Within r2SCAN on r2SCAN+rVV10 geometries, a substrate-free brookite-type TiO2 film ((210) orientation, 5 cation layers) (bare slab, Miller indices for a 9.2 × 5.4 × 5.1 Å cell) (remark: not checked against measurements; these methods wrongly put other TiO2 phases below rutile) is found to have a total energy referenced to the bulk rutile structure (space group P42/mnm) of 180.4 meV per cation and an energy of the parent bulk crystal relative to bulk rutile (P42/mnm) of -28.7 meV per cation.
Within r2SCAN, AlN (aluminum nitride) (space group P63mc) (B4 phase, fixed isotropic pressure 8 GPa, tensile axis [0001], all other stresses relaxed, hydrostatic state as the reference for stress and strain) is found to have a transverse strain perpendicular to the loading direction and to [2-1-10] at 15% tensile strain of -1.7 %, a transverse strain perpendicular to the loading direction and to [2-1-10] at 17.5% tensile strain of -1.7 %, a transverse strain perpendicular to the loading direction and to [2-1-10] at 20% tensile strain of -1.6 % and a transverse strain perpendicular to the loading direction and to [2-1-10] at 22.5% tensile strain of -1.4 %.